Calculated properties

| Formula | Case | Functional | Remark | log10 D0 (cm²/s), q = +2, 100–400 °C |
|---|---|---|---|---|
| vacant O site in amorphous InGaZnO4 (270 K/ps quench) | 168-atom model no. 6 | DD-PBE0 + transition-state theory with r2SCAN prefactors | a learned potential made the glass; not checked against measurements | -1.4 |